Computed values

Task: estimate the r2SCAN+rVV10 result for a 5-atom Bi cluster on monolayer MoTe2 (lowest form found, unreacted with the surface) (remark: this method missed its lab check).
Answer: cluster binding energy per atom vs. separated adatoms on the surface (positive = bound) 1.66 eV, energy to remove one atom from the cluster as an isolated adatom 1.27 eV, energy released per atom on forming the adsorbed cluster from free gas-phase atoms (positive if exothermic) 2.03 eV and fragmentation energy, N → 3 + 2 atoms, both fragments adsorbed 2.29 eV

Q: What does rev-vdW-DF2 give for the reaction Ni(iPr-amd)2* → Ni(iPr-amd)* + iPr-amd* on Al/Ni-terminated NiAl(110) (iPr-amd: N,N'-diisopropylacetamidinate) (remark: this method missed its lab check)?
A: The activation energy (Ea) relative to the adsorbed reactant state is 0.21 eV and the transition-state energy referenced to the vapour-phase reactant is -1.86 eV.

Q: What does transition-state theory on r2SCAN+rVV10 give for the reaction PH3(g) + CH3* → PH2* + CH4(g) (exchange with a surface group; the molecule's H atom bonds to the surface group's C atom, and the rest of the molecule stays on the surface) at a surface In atom at the trench's edge on otherwise bare β2(2×4)-reconstructed InAs(001) surface (next to an H-covered As atom, in-plane cell area 2.96 nm²) (remark: not checked against measurements)?
A: The log10 r (r in s⁻¹ per free site), from the gas phase at 1 Torr and 400 °C is -1.6, the log10 r (r in s⁻¹ per free site), from the gas phase at 1 Torr and 550 °C is -0.9, the log10 r (r in s⁻¹ per free site), from the gas phase at 1 Torr and 700 °C is -0.4, the log10 of the rate constant in s⁻¹ from the adsorbed state at 400 °C is 4.1, the log10 of the rate constant in s⁻¹ from the adsorbed state at 550 °C is 5.5 and the log10 of the rate constant in s⁻¹ from the adsorbed state at 700 °C is 6.6.

Q: What does binary-encounter-Bethe (BEB) theory on Hartree-Fock orbitals with an ωB97M-V threshold give for gaseous CBrI2 (name: bromodiiodomethyl radical) (remark: this method missed its lab check)?
A: The maximum total EI cross section is 15.7 Å².

Task: estimate the result of a mean-field microkinetic model on optB88-vdW//rev-vdW-DF2 (worse than guessing on published processes) for thermal ALD of Rh on Rh(111) from [RhCl(CO)2]2, then chd (doses: 10 Pa for 2 s then 100 Pa for 10 s, with 5 s purges, chd: 1,3-cyclohexadiene) (remark: this model missed its lab check; the model has no sink for the precursor's carbon, so any that stays limits growth; self-limited growth).
Answer: net growth per cycle (GPC) of Rh at 100 °C 0.45 atoms/nm²

Task: estimate the harmonic transition-state theory on r2SCAN+rVV10//rev-vdW-DF2 result for CHC(ads) → C2(ads) + H(ads) on NbSi2(10-12) (Si termination, Si precoverage 11.7 nm⁻²) (supercell area of 1.53 nm²) (remark: the same calculation in rev-vdW-DF2 missed its lab check on clean surfaces' barriers; the surface itself rearranges; the layer has a lower arrangement that the search missed; the barrier may be too high, as the path starts above the reactants' lowest state; a lower path, on which other bonds change too, may exist).
Answer: log10 of the forward rate coefficient in s⁻¹ at 200 °C -6.1, log10 of the forward rate coefficient in s⁻¹ at 300 °C -2.5 and log10 of the forward rate coefficient in s⁻¹ at 400 °C 0.0

Q: What does HSE06-D3(BJ) on r2SCAN+rVV10 geometries give for one CH4 molecule on free-standing monolayer h-BN with a 13-atom hole (the three rings about one B) whose 9 rim atoms each carry one H (in its physisorption well on the way out)?
A: The calculated gap between the highest occupied and lowest unoccupied states at Γ for a sheet supercell of 92 atoms is 5.68 eV.

Task: estimate the DFT-r2SCAN result for N in an interstitial position in Ta (Im-3m) (N at its preferred site, with 6 Ta in its coordination shell).
Answer: N vibrational energy ħω (lowest of three modes, frozen host lattice) 57 meV, second-lowest of the three local vibrational mode energies of N (host atoms fixed) 57 meV and highest N vibrational frequency ħω in the rigid-lattice approximation 94 meV

Task: estimate the r2SCAN on HSE06 geometries result for a complex of B substituting for Al and Si substituting for Al in AlN (charge 0, spin 1/2, about C1 symmetry, nucleus: N with 1 B at 1.59 Å and 3 Al at 1.90 to 1.92 Å, 1.59 Å from the atom with the most spin) (remark: in a test radical the isotropic part was over 25% off the all-electron value).
Answer: ¹⁴N Fermi contact hyperfine constant 17.3 MHz and ¹⁴N anisotropic hyperfine constant b (A∥ = a + 2b) 2.03 MHz

Task: estimate the LAK on r2SCAN geometries result for an O atom (bonded to 4 In at 2.13 to 2.37 Å) in amorphous In2O3 (defect-free, quenched sample 6) (remark: such values missed their lab check; a learned potential made the glass).
Answer: C_Q (e²qQ/h) of ¹⁷O -2.18 MHz

Q: What does rev-vdW-DF2 give for the band of the bend of SiH bonded to three Si (2 modes per cell) at the reacting site before the step Cl* + H* → HCl(g) (at two top atoms that face each other across a trough (Ge-Cl and Ge-H)) on Si(110) covered with hydrogen except at the reacting site (1.3 nm² surface cell)?
A: The intensity-weighted ⟨ν̃_harm⟩ is 604 cm⁻¹.

Task: estimate the DFT-r2SCAN result for GB diffusion of Mg in the Σ5 (210)[001] symmetric tilt GB of fcc Cu (remark: this method missed its lab check).
Answer: migration barrier of the Mg_Cu–V_Cu complex in the [001] direction 1.33 eV, migration barrier of the Mg_Cu–V_Cu complex in the [1-20] direction 1.33 eV and migration energy of the Mg interstitial or interstitialcy along [001] 1.43 eV

Task: estimate the DFT-PBEsol result for interfacial Cl replacing Sc in the CSL-matched Al3Sc(111)/AlN(000-1) interface with N-terminated wurtzite AlN (1.16 nm² of interface per solute atom, surface cell ratio 4:13, relative rotation 13.9°, residual AlN strain 3.2% / 3.2%) (remark: the same calculation in r2SCAN missed its lab check; an idealized interface, with no sites tried inside the AlN; a lower, rearranged form isn't counted; the conductor would break within itself first; the fracture surfaces are metastable; includes a transfer of charge that parted faces wouldn't have).
Answer: change in Griffith work of interfacial separation per solute atom (Rice-Wang, negative if embrittling), solute on the AlN fracture surface -0.03 eV

Task: estimate the r2SCAN+rVV10//rev-vdW-DF2 result for the Si2Cl6* → SiCl2SiCl3* + Cl* elementary reaction on Si-terminated PtSi ((011) facet, axes b < a < c) with an Pt precoverage of 17.7 per nm² (supercell area of 1.58 nm²) (remark: the same calculation in rev-vdW-DF2 missed its lab check on clean surfaces' barriers).
Answer: activation energy (Ea) relative to the adsorbed reactant state 0.20 eV and transition-state energy referenced to the vapour-phase reactant -0.83 eV

Task: estimate the B2GP-PLYP-D3(BJ)//ωB97X-D3(BJ) result for the gas-phase dissociative ionization e⁻ + Pt(MeCp)HMe2 → Pt(MeCp)Me2⁺ + H + 2 e⁻ (remark: not checked against measurements).
Answer: minimum energy thermochemically required for the reaction at 0 K 9.40 eV

Task: estimate the HSE06//r2SCAN+rVV10 result for the reaction HCl(g) → HCl(surface, split or whole) on hydroxylated α-Al2O3(1-102), with 4.1 terminal OH and 4.1 bridging OH per nm², after adsorbing 0.8 HCl per nm² (1.22 nm² supercell) (remark: not checked against measurements; the starting surface has a lower form).
Answer: average ΔE of reaction over the coverage range from zero to the present coverage -2.01 eV

Task: estimate the r2SCAN+rVV10 with HSE06 band edges result for O on Te's site in α-GeTe (R3m) (remark: a further charge may be stable; a charge may not be stable; this method missed its lab check).
Answer: lowest thermodynamically stable charge state -4 e

Q: What does DD-PBE0 on HSE06 geometries give for a complex of Cd substituting for Ga and H in an interstitial position in GaP (charge -1, spin 1/2, about C3v symmetry, nucleus: H with 1 P at 1.51 Å, part of the defect and with the most spin) (remark: this charge is never the stable one)?
A: The A_iso(¹H) is 289 MHz, the electron–nuclear dipolar coupling A_dip of ¹H (A∥ = A_iso + 2A_dip) is 1.07 MHz and the atomic spin population (Voronoi partitioning) is 0.167 electrons.

Task: estimate the HISS result for oxygen interstitial (O_i) in amorphous Ga-Zn oxide with Ga:Zn = 1:2 (at a site where it rests at charge 0 as a peroxide ion, with O bonded to Ga at 1.97 Å, Zn at 2.29 Å, and O bonded to Zn at 2.05 Å, Ga at 2.11 Å, Zn at 2.21 Å, Fermi level at the conduction band minimum, against ½O2) (remark: a learned potential made the glass; not checked against measurements, and a related check on crystals missed; a single hole may be bound too weakly; one site in one model).
Answer: E^f (q = -1) -0.48 eV

Q: What does DFT (LDA) give for the layered Ruddlesden-Popper perovskite Ba4Ti3O10 (stress-free, space group Fmm2, the ideal Ruddlesden-Popper cell's axes a ≤ b) (remark: not checked against measurements)?
A: The average bond angle at the anions bridging octahedra is 176.4 °.

Task: estimate the DFT-PBEsol result for antipolar o-ZrO2 (Pbca) with Ti substituted at 12.5% of the cation sites (epitaxially strained to the (001) plane of the polar phase at 0% biaxial strain, in its own lowest-energy orientation, single Zr28Ti4O64 SQS) (remark: not checked against measurements).
Answer: shortest lattice parameter of the pseudocubic cell 4.978 angstrom, length of the middle pseudocubic axis 5.007 angstrom and longest edge of the pseudocubic cell 5.241 angstrom

Task: estimate the r2SCAN on PBEsol geometries result for germanium atoms randomly occupying molybdenum lattice sites in Mo (Im-3m) (c = 6.0/100 per lattice site).
Answer: approximate relative contribution of molybdenum to the PDOS at EF 99 % and approximate relative contribution of germanium to the PDOS at EF 1 %

Q: What does LAK on r2SCAN geometries give for an In atom (bonded to 6 O at 2.04 to 2.59 Å) in amorphous indium gallium oxide with an atomic In:Ga ratio of 1:1 (no defects, quench #5) (remark: such values missed their lab check, which had only other elements; a learned potential made the glass; the sign means little, as η is near 1)?
A: The ¹¹⁵In quadrupolar coupling constant C_Q is -305 MHz.

Task: estimate the DFT-PBEsol result for the band of the O-H stretch of OH bonded to Hf (one mode per cell) at the reacting site before the step O-H* + GaEt3 → O-GaEt2* + C2H6 on hydroxylated monoclinic HfO2(-111) slab carrying 2.3 bridging and 2.3 terminal OH groups per square nanometer (1.3 nm² surface cell).
Answer: mean internuclear distance r of the bonds taking part in the stretch 0.972 angstrom

Task: estimate the DFT-r2SCAN result for S on O's site in rutile SnO2 (P42/mnm) (net spin 1 μB at charge +1 and 0 μB at charge 0) (remark: one charge is never the lowest (negative U); such energies were too low in their lab check).
Answer: Eem for electron capture at q = +1 (vertical, if radiative) 0.66 eV and vertical hole photoionization energy of the defect in charge state +1 1.12 eV

Q: What does transition-state theory on r2SCAN+rVV10 give for one F atom on free-standing monolayer 1H-WSe2 with one Se vacancy in the upper face (remark: not checked against measurements; bonds of the sheet break open; the atom probably desorbs more easily than it passes; rough, by a factor of ten or more; no tunnelling)?
A: The base-10 log of the rate constant for penetrating the sheet in s⁻¹, from the site reached on landing from above, at 25 °C is -73.0, the log10 of the prefactor for crossing the barrier through the sheet in s⁻¹ (from where it lands from above, 25 °C) is 12.7, the base-10 log of the rate constant for penetrating the sheet in s⁻¹, from the site reached on landing from above, at 400 °C is -25.2 and the log10 of the prefactor for crossing the barrier through the sheet in s⁻¹ (from where it lands from above, 400 °C) is 12.7.

Q: What does HSE06-D3(BJ)//r2SCAN+rVV10 give for the reaction 2 As (top layer) → As2(g) + a dimer vacancy (desorption of a group V dimer) at the two atoms of one dimer (bare As and bare As) on clean Si(001)-(2×1) under −3.0% biaxial strain (2.22 nm² supercell) (remark: not checked against measurements)?
A: The ΔE_rxn (separated products) is 5.31 eV.

Task: estimate the PBEsol ΔSCF on HSE06 geometries result for an O atom (bonded to 2 Si at 1.60 to 1.71 Å with an angle of 140°; 3.0 Å from the defect's centre; 1.8 Å into the amorphous SiO2 from the interface) at interstitial O (charge -1; spin moment 1 μB; 4.1 Å into the amorphous SiO2 from the interface) in a stack of SiO2 on Si(001) under 1.5% biaxial compression (remark: atoms' shifts narrowly missed their lab check; one small model of the interface; includes a wider rearrangement of the stack; atoms move off their sites; a lower structure may be missing; not converged with the cell's size).
Answer: O 1s initial-state shift with respect to the average binding energy in the interior of the amorphous SiO2 without the defect -0.92 eV

Q: What does r2SCAN+rVV10 give for the etch step *Zn + *OH + HF(g) + HF(g) → *Zn-F + HF(g) + H2O(g) (HF turning OH into H2O, with a second HF as the proton's relay) on hydroxylated wurtzite ZnO(10-10), with 3.0 terminal OH, 3.0 bridging OH and 3.0 H2O per nm² (cell area 1.34 nm²) (remark: the saddle covers only a later part of the step)?
A: The Zn-F distance at the transition state (a bond that the reaction forms) is 1.99 Å, the F-H distance at the transition state (a bond that the reaction forms) is 1.00 Å, the O-H distance at the transition state (a bond that the reaction forms) is 0.97 Å, the transition-state F-H bond length, shorter of the two bonds broken is 1.36 angstrom, the transition-state F-H bond length, longer of the two bonds broken is 2.69 angstrom and the scissile O–Zn bond length in the transition structure is 2.54 angstrom.

Q: What does DFT-PBEsol give for a single P adatom on monolayer MoSe2 (remark: the same calculation in r2SCAN+rVV10 missed its lab check on barriers)?
A: The hopping barrier along the easiest diffusion direction is 0.233 eV.

Task: estimate the r2SCAN+rVV10 result for tetragonal (P42/nmc) ZrO2 with Al on 6.25% of the cation sites and Ta on 6.25% of the cation sites (clamped to the polar phase's (001) plane at +2% biaxial strain, in its own lowest orientation, one quasi-random Zr28Al2Ta2O64 cell) (remark: the tetragonal cell is distorted, and is tetragonal only on average).
Answer: average Bader charge of Al 2.58 e and average Bader charge of Ta 3.02 e

Q: What does DFT-r2SCAN give for oxygen vacancy near the a-HfO2/a-In2O3 interface (interface 1, depth 5.0 Å into a-In2O3, 4 indium neighbors) (remark: one site in one model; one charge is only metastable; the defect moves or rebonds away from this site; not converged with the cell's size; a lower structure may be missing; the same calculation in HSE06 missed its lab check)?
A: The +2/0 trap level above the valence band edge of amorphous In2O3 is 2.21 eV.